intermetallic Ti₂RhAl₃ [P6₃/mmc] was studied in r2SCAN with spin–orbit coupling, where its m_orb(Ti) for M ∥ a equals -0.013 μB and its m_orb(Rh) for M ∥ a equals 0.010 μB.

Within DFT (r2SCAN), intermetallic Pd₂PtAu₉ [P4/mmm] is found to have a zz component of the Pt electric-field-gradient tensor in its principal axis system of 0.32 ×10²¹ V/m² and a Pt-site field-gradient asymmetry parameter of 0.00.

Within DFT (r2SCAN), intermetallic BaIrCuGa [R3m] is found to have a zz component of the Ir electric-field-gradient tensor in its principal axis system of 28.6 ×10²¹ V/m² and an Ir-site field-gradient asymmetry parameter of 0.00.

Within r2SCAN with HSE06 band edges, a Nb atom occupying a W lattice site (NbW) in Mg₃WO₆ (magnesium tungsten oxide) [R3̄] (site 3a at 0 0 0, in the growth that favours it most) is found to have a defect formation energy at mid-gap of 0.66 eV.

Within HSE06 with spin–orbit coupling, electrons in the conduction band of EuGe2-type barium disilicide is found to have a maximum power factor divided by relaxation time at 300 K of 0.64 ×10¹⁰ W/(m K² s), a maximum power factor divided by relaxation time at 600 K of 2.3 ×10¹⁰ W/(m K² s) and a maximum power factor divided by relaxation time at 900 K of 4.9 ×10¹⁰ W/(m K² s).

Within hybrid DFT (HSE06), a Mo-site vacancy (VMo) in MoO₆TeZn [P2₁2₁2] is found to have a (2+/1+) defect level above the top of the valence band of 1.33 eV, a (2+/1+) defect level below the bottom of the conduction band of 2.80 eV, a (1+/0) defect level above the top of the valence band of 1.44 eV, a donor ionization energy (1+/0) of 2.69 eV, a (0/2-) defect level above the top of the valence band of 1.66 eV and a (0/2-) defect level below the bottom of the conduction band of 2.47 eV.

scheelite-type potassium perrhenate (at 300 K) was studied in DFT (r2SCAN), where its LTC along the c-axis equals 1.1 W/(m·K).

Within r2SCAN+rVV10, F₆FeO₂ [P1̄] is found to have an E_f of -1.41 eV atom⁻¹.